At the DFT-PBEsol level, the (1 0 0) surface plane of ordered W0.5Mo0.5O2 in Cmmm (film 10.5 angstroms in thickness) shows a surface energy of 1.95 J/m².
At the PET-OMAD-S (machine-learned potential) level, the (001) surface of Ag in Fm-3m (12.4 Å film) shows a surface energy of 1.16 J/m². In experiments on Ag (Fm-3m), the mean surface energy is 1.14 J/m² (crystal-vapour).
According to DFT-r2SCAN, the (1 0 0) surface plane of tetragonal GeO2 (film 11.1 angstroms in thickness) has a surface energy of 1.19 J/m².
According to DFT-PBE, the (0 1 0) surface plane of ordered PbS0.5Te0.5 in C2/m (film 17.6 angstroms in thickness) (remark: doubtful: it includes the strain energy of another functional's geometry) has a surface energy of 0.19 J/m².
According to DFT-PBEsol, the (11-20) surface plane of Ga2AlAs2Sb in P3m1 (film 10.4 angstroms in thickness) (remark: doubtful: it includes the strain energy of another functional's geometry) has a surface energy of 0.62 J/m².
According to DFT-r2SCAN, the (11-20) surface of BeGeAs2 in R3m (3.8 Å film) (remark: doubtful: it includes the strain energy of another functional's geometry) has a surface energy of 0.64 J/m².
According to MACE-MPA-0 (machine-learned potential), the (11-20) surface of SnGe2SeTe2 in P3m1 (8.3 Å film) has a surface energy of 0.22 J/m².
At the MACE-MPA-0 (machine-learned potential) level, the (11-20) surface plane of NbSi3C4 in P3m1 (film 4.7 angstroms in thickness) shows a surface energy of 2.11 J/m².
According to DFT-r2SCAN, the (1 1 0) surface plane of zinc-blende FeN in F-43m (film 6.0 angstroms in thickness) (remark: doubtful: it includes the strain energy of another functional's geometry) has a surface energy of 1.73 J/m².
According to MACE-MPA-0 (machine-learned potential), the (1 1 0) surface plane of CsCl-type AlRu (film 4.2 angstroms in thickness) has a surface energy of 2.31 J/m².
At the DFT-PBEsol level, the (1 0 0) surface plane of LaYV2O8 in I-4m2 (film 10.9 angstroms in thickness) shows a surface energy of 0.49 J/m².
At the PET-MAD-S 1.6 (machine-learned potential) level, the (11-20) surface of WTi3C4 in R-3m (7.6 Å film) shows a surface energy of 3.59 J/m².